Calculated properties

| formula | space group | case | method | remark | result |
|---|---|---|---|---|---|
| amorphous In-Ga-Zn-O (In:Ga:Zn = 2:1:3) | - | O atom (bonded to 1 In, 1 Ga and 2 Zn; 2.54 Å from the defect) at interstitial H (charge -1; as H on metal; nearest metals Zn at 1.7 Å, Zn at 1.7 Å, Zn at 2.6 Å, Zn at 2.7 Å and Zn at 3.0 Å) | DFT-r2SCAN | such values missed their lab check; a learned potential made the glass; usually not the lowest form at this charge; includes a lasting rearrangement of the glass | ¹⁷O quadrupolar coupling constant C_Q -2.73 MHz; EFG asymmetry parameter η 0.33 |
| SiCl4(ads) → SiCl3(ads) + Cl(ads) on WSi2(112) (tetragonal, Si termination, Br precoverage 6.4 nm⁻²) | - | simulation cell of 1.24 nm² in the surface plane | r2SCAN+rVV10//rev-vdW-DF2 | the same calculation in rev-vdW-DF2 missed its lab check on clean surfaces' barriers; the layer has a lower arrangement that the search missed; the surface itself rearranges; counts from the reactant's rearranged layer; the top may be too high, as its layer is in a higher form than the reactant's | energy of the activated complex relative to the reactant in the gas phase 1.63 eV |
| clean W(110) | - | surface W atom (bonded to 10 W, and to Br of the adsorbate; level with the adsorbate-free surface's top heavy atom; one of 2 alike) beside intact adsorbed HBr, areal coverage of 0.88 per square nanometer | PBEsol ΔSCF on r2SCAN+rVV10 geometries | its lab check passed, but had no case like this; at best metastable, as a reacted form is lower | W 4f7/2 core-level binding energy relative to E_F (calibrated against one experimental peak) 31.25 eV; ΔE_B(W 4f7/2) relative to the substrate line -0.15 eV |
| Mo(110), with half a layer of O in threefold hollows (2×1) | - | N atom (in C9H24N3Zr; bonded to 2 C and Zr, and to 2 Mo of the surface) of reacted Zr(NEtMe)4 (split into C9H24N3Zr (on Mo and O) and C3H8N (on Mo)), coverage 0.55 per nm² | PBEsol ΔSCF on r2SCAN+rVV10 geometries | its lab check passed, but had no case like this; other products may be lower | N 1s core-level binding energy relative to E_F (calibrated against one experimental peak) 398.74 eV |
| Ti | #194 | mode I cleavage on (10-11), cleaved between atomic layers spaced 1.86 Å apart | DFT-r2SCAN | in r2SCAN the structure is unstable, or nearly so, even before it's strained; r2SCAN probably overstates the clean faces' magnetism | largest site magnetic moment with the two halves pulled rigidly apart by 0.45 Å 0.40 μ_B; largest site magnetic moment with the two halves pulled rigidly apart by 0.6 Å 0.55 μ_B; largest site magnetic moment with the two halves pulled rigidly apart by 0.8 Å 0.62 μ_B; largest site magnetic moment with the two halves pulled rigidly apart by 1.05 Å 0.68 μ_B; largest site magnetic moment with the two halves pulled rigidly apart by 1.4 Å 0.73 μ_B; largest site magnetic moment with the two halves pulled rigidly apart by 1.9 Å 0.75 μ_B |
| α-cristobalite SiO2(101) surface with 4.9 single silanol groups per nm² | - | band of the bend of CH bonded to two C and Hf (the 2nd highest in wavenumber of 6 such; one mode per cell) at the reacting site before the step O-Hf(C5H5)(NMe2)(OH)* + H2O → O-Hf(C5H5)(OH)2* + HNMe2 (earlier: HfCp(NMe2)3 binds at O-H and loses NMe2 as HNMe2, then H2O replaces the grafted group's NMe2 with OH, releasing HNMe2), lateral cell size 1.6 nm² | rev-vdW-DF2 | such values missed their lab check in r2SCAN+rVV10 | ω_harm 1242 cm⁻¹ |
| reaction MoOCl4(g) + 3 SiH3CH3(g) → MoSi2(s) + SiCl4(g) + CO(g) + 5 H2(g) + 2 CH4(g) | - | - | CCSD(T) with measured sublimation enthalpies and rev-vdW-DF2's formation energy of the solid | - | enthalpy of reaction at 298 K -4.46 eV |
| a-In-Zn-O (cation ratio In:Zn = 5:1) | - | O atom (bonded to 4 In; 3.39 Å from the defect) at interstitial H (charge -1; as H on metal; nearest metals In at 1.8 Å, In at 1.9 Å, Zn at 2.2 Å, Zn at 3.5 Å and In at 3.5 Å) | DFT-r2SCAN | not checked against measurements; a learned potential made the glass; usually not the lowest form at this charge; without the cell's charged background, about 0.2 eV higher per unit of positive charge; with the core hole its sign may differ | O 1s binding energy shift in the initial-state approximation, relative to the O mean in the pristine film -0.20 eV; initial-state contribution to the O 1s binding energy shift, referenced to the same atom with no defect present 0.23 eV |
| gaseous IrMeF3 | - | name: trifluoro(methyl)iridium | G0W0@ωB97X-D3(BJ)//ωB97X-D3(BJ) | not checked against measurements; a ground state's spin is unsure | binding energy of the occupied level numbered 7 from the HOMO, degenerate sets counted once 13.6 eV; binding energy of the occupied level numbered 8 from the HOMO, degenerate sets counted once 14.2 eV; binding energy of the occupied level numbered 9 from the HOMO, degenerate sets counted once 14.4 eV; binding energy of the occupied level numbered 10 from the HOMO, degenerate sets counted once 14.8 eV; binding energy of the occupied level numbered 11 from the HOMO, degenerate sets counted once 14.8 eV; binding energy of the occupied level numbered 12 from the HOMO, degenerate sets counted once 15.1 eV |
| reaction Zr(N(CH3)2)3(Cp)* + H* → Zr(N(CH3)2)3* + CpH* on Si-terminated ZrSi2(021) (axes c < a < b) | - | - | rev-vdW-DF2 | this method puts whole depositions too far uphill | reaction energy E_rxn, non-interacting separate adsorbates -0.59 eV |
| amorphous In-Ga-Zn oxide (In:Ga:Zn = 1:3:2) | - | O atom (bonded to 1 In and 2 Ga; 2.85 Å from the defect) at an O vacancy with one H 2.2 Å away (charge -1; as H on metal; the missing O was bonded to 3 Ga; the metals nearest to the vacant site are Ga at 1.6 Å, Ga at 1.6 Å, Ga at 2.5 Å, Ga at 3.2 Å and Ga at 3.3 Å) | DFT-r2SCAN | not checked against measurements; a learned potential made the glass; metals trap two of the electrons, and in HSE06 such forms are almost never as stable as charge +1; without the cell's charged background, about 0.2 eV higher per unit of positive charge; with the core hole its sign may differ | O 1s binding energy shift in the initial-state approximation, relative to the O mean in the pristine film 0.06 eV; initial-state contribution to the O 1s binding energy shift, referenced to the same atom with no defect present -0.27 eV |
| a-In-Zn-O (cation ratio In:Zn = 1:3) | - | O atom (bonded to 2 In and 2 Zn; 3.32 Å from the defect) at interstitial H (charge +1; as a hydroxyl; nearest metals Zn at 2.3 Å, Zn at 2.5 Å, In at 2.8 Å, In at 2.8 Å and In at 3.0 Å) | DFT-r2SCAN | such values missed their lab check; a learned potential made the glass; includes a lasting rearrangement of the glass | ¹⁷O quadrupolar coupling constant C_Q 1.58 MHz; EFG asymmetry parameter η 0.11 |
| Sb in place of one Si atom 2.8 Å below the Si/Ti-terminated C54-TiSi2(131) surface | - | axes a < b < c | BEEF-vdW on rescaled rev-vdW-DF2 geometries | the same calculation in rev-vdW-DF2 missed its lab check on pure metals | substitution energy of Sb for Si (Sb referenced to gas-phase SbH3 minus 3/2 H2, Si to solid Si) -0.05 eV; segregation energy relative to the equivalent site 4.6 Å below the surface (negative if this site is favored) 0.08 eV |
| third intermediate in the aqueous cleavage of the Si-N bond of SiF2-NH in the ring SiF2NH(SiH2NH) (a cluster model of silicon nitride) by H3PO4 | - | 3 further explicit waters, etchant at 1 mol/L, associative path; at this point: adduct | B3LYP-D4/C-PCM | - | silicon–nitrogen separation along the bond to the leaving group 2.112 Å; new Si–O bond length 1.617 Å; angle between the newly formed bond and the leaving-group bond 93 degrees |
| clean Al(111) | - | surface Al atom (bonded to 6 Al, and to F of the adsorbate; 0.4 Å above the adsorbate-free surface's top heavy atom; one of 2 alike) beside reacted MoF6 (split into F4Mo (on Al) and 2 × F (on Al)), areal coverage of 0.91 per square nanometer | r2SCAN on r2SCAN+rVV10 geometries | other products may be lower | Bader charge on Al in the ground state 0.78 e; final-state Bader charge of Al, including the core-hole charge -0.31 e |
| one Sc atom on free-standing monolayer 1T-HfS2 with two S vacancies, one in each face and as close as they can be | - | - | RPBE on r2SCAN+rVV10 geometries | the same calculation in r2SCAN+rVV10 missed its lab check | energy of the transition state for crossing the sheet, with the free atom as zero -2.28 eV; relative energy of the pass-through transition state (zero: adatom on pristine sheet) 1.53 eV |
| monoclinic ZrO2 | - | Pt_{Zr} center, μ_tot(q = -3) = 1 μB, μ_tot(q = -4) = 0 μB, q = -3 in a metastable atomic configuration | DD-r2SCAN | it has rearranged away from the named sites; one charge is never the lowest (negative U); the host also self-traps holes; such values missed their lab check | E_em^vert (h⁺ capture, initial q = -4) 2.75 eV; vertical photoionisation energy for hole release from charge state -3 5.54 eV |
| Al3Hf | #139 | free-standing [001] nanowire (d = 0.44 nm), D022, Al6Hf2 per repeat unit, i.e. 8 atoms | DFT-r2SCAN | partly reconstructed from the ideal cut; magnetic here, unlike the bulk, perhaps spuriously | average bond length change upon relaxation from the ideal cut 2.7 %; maximum internuclear distance across the wire 3.3 Å |
| a-In-Ga-O (cation ratio In:Ga = 1:2) | - | O atom (bonded to 2 In and 2 Ga; 2.80 Å from the defect) at an O vacancy holding two H (charge 0; as two H on metals; the missing O was bonded to 3 Ga; nearest metals Ga at 1.9 Å, Ga at 2.3 Å, Ga at 2.4 Å, Ga at 2.9 Å and Ga at 3.0 Å) | DFT-r2SCAN | such values missed their lab check; a learned potential made the glass | ¹⁷O quadrupolar coupling constant C_Q 4.28 MHz; EFG asymmetry parameter η 0.50 |
| the gas-phase dissociative electron attachment e⁻ + YEt2(OH) → YEt(OH) + C2H5⁻ | - | - | r2SCAN-D4//ωB97X-D3(BJ) | not checked against measurements | thermochemical onset at 0 K 2.93 eV |
| (OH + H)/AlN(10-10) at full coverage (one OH atop each surface Al, one H atop each surface N) | - | band of the Al-O stretch of OH bonded to Al (mixed with the bend of OH bonded to Al; motion of the slab's own bonds; 4 modes per cell) at the reacting site before the step O-H* + MoO2Cl2 → O-MoO2Cl* + HCl, lateral cell size 0.9 nm² | DFT-PBEsol | - | bond length averaged over the stretching bonds 1.749 Å |
| arsenic vacancy near the interface between Al2O3 and In-terminated InAs(001) | - | 2.0 Å from interface 1 toward the InAs bulk, top cation-terminated (001) InAs/Al2O3 boundary, bonds to 4 In | TASK | one site in one model; a nearby site is lower; a lower state of another sort isn't counted; includes a wider rearrangement of the stack; the defect moves or rebonds away from this site; not converged with the cell's size; the same calculation in HSE06 missed its lab check | E(+3/+1) − E_V, with E_V of InAs 0.09 eV |
| a free-standing (-111) film of 6 cation layers cut from monoclinic (P21/c) HfO2 | - | with 2 H2O taken up on each face, doped with 2 Y for Hf and 1 O vacancy per 44 Å² cell, dopants in the outermost cation layer | PBEsol on r2SCAN+rVV10 geometries | not checked against measurements; includes a lasting rearrangement of the host | dissolution energy of bixbyite Y2O3 with displaced host cations forming monoclinic HfO2 -0.117 eV per Y |
| TiC | #225 | Cr_{Ti} center, Δμ_i ≤ 0 and vacancy E_f ≥ 0 as the only bounds on the rich limits, no limits from other compounds | PBEsol on r2SCAN geometries | not checked against measurements | heat of solution of bulk chromium at the Ti-rich limit 0.89 eV; heat of solution of bulk chromium at the C-rich limit 0.22 eV |